Q: What does DFT-PBEsol give for Ca2Rh2Fe2As3P (C2)?
A: The volume is 16 Å3/atom.

Task: estimate the DFT-HSE06 result for Cs2As2P (Fmmm).
Answer: mass per unit volume 3.727 g/cm3, average nearest-neighbor distance 2.856 Å, cell parameter a 9.646 Å, unit-cell parameter b 10.42 Å, lattice constant c 15.84 Å and mean bond length at the As site for 2-fold coordination 2.325 Å

Q: What does DFT-PBEsol give for Pt2TeSe3 (Pmc21)?
A: The mean density of states in a window of roughly ±0.4 eV centred on E_F is 0.363 states/eV per atom and the excess enthalpy over a mechanical mixture of Pnma PtTe2 and Pnma PtSe2 is -9.930 meV/atom.

In experiments on Sm2O3 (P-3m1), a = 3.778, c = 5.94 Å (A-type, Zr-stabilised, not pure Sm2O3). In experiments on Sm2O3 (monoclinic, C2/m), the density is 7.43 g/cm³.
Q: What does DFT-PBEsol give for Sm2O3 (P-3m1)?
A: The cell parameter a is 3.744 Å, the lattice constant c is 5.764 Å, the mass per unit volume is 8.278 g/cm3, the average nearest-neighbor distance is 2.316 Å and the min. internuclear distance is 2.251 Å.

Task: estimate the DFT-HSE06 result for the (010) surface of NaO (Immm) (4.8 Å film).
Answer: surface energy per unit area 0.4 J/m2

Task: estimate the r²SCAN+SOC result for a rhombohedral N2 Y3(11-20) slab (R-3m) (6.9-Å-thick slab) (remark: doubtful: it includes the strain energy of another functional's geometry).
Answer: surface energy per unit area 1.4 J/m2

Task: estimate the DFT-PBEsol result for S substituting for B in CaPt3B (P4mm) (1 in 8) (remark: doubtful).
Answer: substitution energy -0.1 eV

Q: What does DFT-HSE06 give for an orthorhombic Ag2 Br1 Cl1(010) slab (Fmm2) (5.9-Å-thick slab)?
A: The surface energy per unit area is 0.1 J/m2.

Task: estimate the PBEsol+SOC result for Han purple (BaCuSi2O6) (I4/mmm).
Answer: maximum local spin moment 0.586 μ_B and maximum absolute site-resolved orbital moment m_orb 0.103 μ_B

Q: What does DFT-r2SCAN give for a monoclinic Cs1 I3 Zn1(110) slab (C2/m) (8.2-Å-thick slab)?
A: The surface energy per unit area is 0.1 J/m2.

Task: estimate the DFT-PBEsol result for a tetragonal Au1 P1 Sr1(100) slab (I4_1md) (4.3-Å-thick slab).
Answer: calculated energy gap 0.3 eV

Q: What does DFT-HSE06 give for monoclinic Ga2 O7 Si2 (C2/m)?
A: The formation energy from the elements is -2.5 eV/atom.

Q: What does DFT-r2SCAN give for a manganese dopant on an iron site in tetragonal Fe1 Ni1 Zn2 (P4mm) (1 in every 8 substituted)?
A: The cell parameter a is 2.646 Å, the lattice constant c is 7.121 Å, the mean distance between the dopant and its 12 nearest neighbours is 2.613 Å and the volumetric strain based on volume per atom is 0.757 %.

Q: What does MACE-MPA-0 (machine-learned potential) give for a tetragonal Cu2 Ni1 Si1(100) slab (I-4m2) (9.0-Å-thick slab)?
A: The surface energy per unit area is 1.6 J/m2.

Q: What does DFT-HSE06 give for a neutral gallium-on-copper antisite defect in monoclinic Cu4 Ga8 Y1 (C2/m) (26-atom host supercell)?
A: The mean density of states in a window of roughly ±0.4 eV centred on E_F is 0.243 states/eV per atom.

Task: estimate the r²SCAN+D3(BJ) result for orthorhombic Bi4 Ni3 Pd1 Zr4 (Fmm2).
Answer: mean density of states in a window of roughly ±0.4 eV centred on E_F 0.622 states/eV per atom

Q: What does DFT-PBEsol give for a cobalt dopant on a molybdenum site in wolframite-type NiMoO4 (1 in every 4 substituted)?
A: The total magnetic moment per cell is 6.915 μ_B and the maximum local spin moment is 1.062 μ_B.

Task: estimate the DFT-r2SCAN result for a nickel dopant on a palladium site (next to 6 Sn and 3 Y) in trigonal Pd1 Sn1 Y1 (P31m) (1 in every 9 substituted).
Answer: cell parameter a 7.482 Å, lattice constant c 3.987 Å, mean distance between the dopant and its 9 nearest neighbours 2.813 Å and volumetric strain based on volume per atom -1.099 %

Task: estimate the DFT-r2SCAN result for monoclinic In1 Ti1 Zr4 (P2/m).
Answer: mean density of states in a window of roughly ±0.4 eV centred on E_F 1.195 states/eV per atom, G_Hill 40.05 GPa, VRH-averaged elastic modulus E 105.7 GPa, ν_H 0.320, longitudinal sound velocity v_l (polycrystalline) 4.756 km/s and transverse wave speed c_T in a polycrystalline solid 2.448 km/s

Task: estimate the r²SCAN+D3(BJ) result for an ultrathin sheet of orthorhombic Br1 Ga1 S1 (Pmn2_1) (1L).
Answer: calculated lowest direct bandgap 2.974 eV

Q: What does r²SCAN+SOC give for V4N2PAs (P-6m2) (remark: doubtful: it includes the strain energy of another functional's geometry)?
A: The formation energy from the elements is -0.9 eV/atom.

Q: What does DFT-r2SCAN give for a neutral phosphorus-site vacancy (site 1 of 3) in monoclinic As1 P5 Y6 (C2/m) (36-atom host supercell)?
A: The mean radial displacement of the defect's first coordination shell (positive outward) is 0.068 Å and the maximum host-atom displacement Δr_max is 0.079 Å.

Task: estimate the PBE0 result for trigonal Rb1 Se1 (P31m).
Answer: calculated widest band gap in the vicinity of the Fermi level 2.681 eV and calculated HOMO-LUMO gap 2.681 eV

Task: estimate the DFT-PBEsol result for a monoclinic NiCo2Se4(001) slab (C2/m) (15.8-Å-thick slab).
Answer: surface energy per unit area 1.3 J/m2

Q: What does PBEsol+D3 give for a (001) surface slab of Ba3 Sr1 (t_film ≈ 14 Å, surface ∥ parent {110}_cubic)?
A: The work function φ is 2.5 eV.

Q: What does DFT-HSE06 give for the (010) surface of La2CoPtO6 (P21/c) (8.7 Å film)?
A: The net spin moment is 0.4 μ_B/atom.

Task: estimate the DFT-r2SCAN result for a rhodium dopant on a mercury site in metacinnabar (HgS) (1 in every 16 substituted).
Answer: substitution energy 0.8 eV

Task: estimate the DFT-HSE06 result for the (101) surface of Sr5AgZn4 (P4/mmm) (3.7 Å film) (remark: doubtful: it includes the strain energy of another functional's geometry).
Answer: surface energy per unit area 0.7 J/m2

Task: estimate the HISS result for a tin dopant on an indium site (9-fold site) in trigonal Au1 Co1 In3 (P3m1) (1 in every 18 substituted).
Answer: mean density of states in a window of roughly ±0.4 eV centred on E_F 0.239 states/eV per atom

Task: estimate the AM05 result for N substituting for O (next to 6 Ba) in Ba3NiO4 (R-3c) (1 in 16) (remark: doubtful).
Answer: calculated widest band gap in the vicinity of the Fermi level 0.316 eV

Task: estimate the r²SCAN+D3(BJ) result for Sc5In3N8 (Pmmm).
Answer: calculated widest band gap in the vicinity of the Fermi level 1.153 eV and calculated HOMO-LUMO gap 1.153 eV

Q: What does PBEsol+U give for a platinum dopant on a titanium site in rhombohedral Cl6 In1 Ti1 Tl2 (R-3) (1 in every 4 substituted) (remark: doubtful)?
A: The total magnetic moment per cell is 1.907 μ_B.